First-principles data

At the HSE06 hybrid DFT level, iodine on the selenium site in In₃AsSe₃ in Cm, #8 (Wyckoff position 2a (0.18, 0, 0.09)) shows a transition level above valence band (+1/0) of 0.89 eV and a transition level below conduction band (+1/0) of 0.01 eV. According to DD-RSH-CAM, silicon on the nitrogen site in pyrite-type GeN₂ has a transition level above valence band (0/-1) of 1.08 eV and a transition level below conduction band (0/-1) of 3.02 eV. According to r2SCAN meta-GGA, a defect pair of antisite silicon on the hafnium sublattice and boron on the silicon site in zircon-type hafnium silicate (remark: the host may rearrange around B_Si–Si_Hf(+2)) has a metastable transition level above valence band (+2/+1) of -0.07 eV. According to HSE06 hybrid DFT, a defect pair of nitrogen on the oxygen site and germanium on the zirconium site in monoclinic zirconia has a metastable transition level above valence band (+3/+2) of 2.40 eV, a metastable transition level below conduction band (+3/+2) of 2.81 eV, a metastable transition level above valence band (+2/+1) of 1.81 eV, a metastable transition level below conduction band (+2/+1) of 3.39 eV, a metastable transition level above valence band (+1/0) of 2.53 eV and a metastable transition level below conduction band (+1/0) of 2.68 eV. According to r²SCAN+rVV10 with HSE06 band edges, tungsten on the antimony site in Ag₃SbSe₂S₂ in C2, #5 (at the defect's most favorable μ limit) (remark: further charges may be stable) has a formation energy with Fermi level at valence band top (charge +1) of 0.57 eV and a formation energy with Fermi level at valence band top (charge 0) of 1.63 eV. According to r²SCAN+rVV10 with HSE06 band edges, interstitial Te in Ge2TeSe in Pm (remark: further charges may be stable) has a transition level above valence band (0/-2) of 0.18 eV and a transition level below conduction band (0/-2) of 0.02 eV. At the r²SCAN with HSE06 band edges level, a vacant gallium site in MgScGaO₄ in Imma, #74 shows a zero phonon line (electron capture at charge -2) of 2.15 eV, a relaxation energy (electron capture at charge -2) of 1.23 eV, a mean phonon energy (electron capture at charge -2) of 66 meV, a lower bound on the Huang Rhys factor (electron capture at charge -2) of 18.6, a classical barrier to nonradiative capture (electron capture at charge -2) of 0.18 eV and an emission peak if radiative (electron capture at charge -2) of 0.93 eV. At the r²SCAN+rVV10 with HSE06 band edges level, a vacant bromine site in lead bromide iodide in Pnma, #62 (at the defect's most favorable μ limit) (remark: further charges may be stable) shows a formation energy with Fermi level at valence band top (charge +1) of -1.49 eV and a formation energy with Fermi level at valence band top (charge -1) of 3.20 eV.